First-principles data

When gaseous Nb(CH3N(CH3)NH)Br4 is calculated with ωB97X-D3(BJ), the permanent electric dipole moment (μ) is 7.62 D.

We ran ωB97X-D3(BJ) on gaseous Pt(SiF2CH3)(CH3)(CO)2 and found that its permanent electric dipole moment (μ) is 3.76 D.